{"formula": "methyl-terminated amorphous SiO2 with residual OH (2.8 Si-CH3 and 1.4 OH per nm²), a model of SiOCH", "case": "reaction O-H* + Ru(EtCp)2 → O-Ru(EtCp)* + EtCpH (Ru(EtCp)2 = bis(ethylcyclopentadienyl)ruthenium) at a full inhibitor layer of butylphosphonic acid (bound by BuPO3H2 + OH* → PC4H10O3* + H2O; 0.7 per nm²), 1.45 nm² surface unit cell", "xc": "ωB97M-V//r2SCAN+rVV10", "remark": "not checked against measurements; one patch of a glass that a learned potential made; the slab may have a lower form", "saddle-point energy relative to the isolated reactants [eV]": 2.01, "reaction barrier from the adsorbed state [eV]": 2.98, "inhibitor-induced shift in transition-state energy (inhibited minus uninhibited surface, each at its best site) [eV]": 0.57, "final-state energy with products adsorbed, relative to reactants at infinite separation [eV]": 1.11, "energy of the separated products relative to the separated reactants [eV]": 2.44}